Simulation summary

rev-vdW-DF2 run on TiSn3S8 (P2/m) finished: formation energy per atom = -0.7 eV/atom
r²SCAN+SOC run on BaSrPtSi (R3m) (remark: doubtful: it includes the strain energy of another functional's geometry) finished: formation energy per atom = -0.8 eV/atom